reaction [Ni(H2O)6]²⁺ + C2H2N3⁻ ⇌ [Ni(C2H2N3)(H2O)5]⁺ + H2O in aqueous solution, ligand, in any protonation state: 1,2,3-triazole by PBE0-D3(BJ)/SMD//B3LYP-D4 with no outer waters (remark: the same calculation in ωB97M-V/SMD missed its lab check; the method's mean absolute error on like measurements is 8.8 log units) -> log10 of the binding constant at 25 °C 11.8